[DFT (PBE)] R8 Ge in R-3, +2.4% biaxial strain in the (0001) plane, other dimensions held: ⟨d_NN⟩ = 2.536 angstrom, shortest Ge–X distance (X in the first shell) = 2.521 angstrom, longest center-to-vertex distance in the Ge coordination polyhedron = 2.581 angstrom
[GFN1-xTB (tight binding)] MgTi2O4 spinel in Fd-3m, -0.8% biaxial strain in the (001) plane: N(E) within ~0.4 eV of E_F = 0.939 states/eV per atom, E_strain = 0.205 meV atom⁻¹, average of the two in-plane principal stresses (tension taken as positive) = -0.624 GPa
[r2SCAN meta-GGA] LaYMn2O6 in P-3m1: largest local magnetic moment (spin contribution) = 3.185 Bohr magnetons
[SevenNet-l3i5 (machine-learned potential)] CoNi3V8 in Pm-3m (remark: without LO-TO splitting): highest optical phonon frequency at Γ = 321 cm^-1
[EAM (force field)] Fe2Co3Au3 in Pmmm, at 8 GPa: mean atomic volume = 12.8 Å³ per atom
[revPBE] NbSe2, isolated sheet, -1.2% uniaxial strain in its plane, at right angles to a shortest lattice vector: N(E) within ~0.2 eV of E_F = 0.914 states/eV per atom, E_strain = 1.255 meV atom⁻¹, in-plane uniaxial stress (+ tensile, − compressive) = -0.889 N/m
[DFT (PBE)] MgSeO4 in Cmcm, +3% biaxial strain in the (001) plane, other dimensions held: ⟨d_NN⟩ = 1.738 angstrom, shortest Mg–X distance (X in the first shell) = 2.058 angstrom, longest center-to-vertex distance in the Mg coordination polyhedron = 2.239 angstrom
[r2SCAN meta-GGA] Ti4VCN4 in Immm, +1.6% biaxial strain in the (001) plane: calculated electronic band gap = 0.00 eV
[DFT (PBE)] KInS2 in R-3m: ΔE_f = -0.94 eV per atom
[PBE0@PBE] Ga2PBr in R3m, on the lattice of Ga2PCl: calculated electronic band gap = 2.14 eV
[MACE-MPA-0+D3(BJ) (machine-learned potential)] BiSb3Te6 in Cm, +2.4% biaxial strain in the (100) plane: mean atomic volume = 32.6 Å³ per atom
[PET-OMat-S (machine-learned potential)] 3R-AgNiO2 in R-3m, -0.8% uniaxial strain along [11-20]: E_strain = 0.199 meV atom⁻¹, uniaxial stress (tension positive) = -0.602 GPa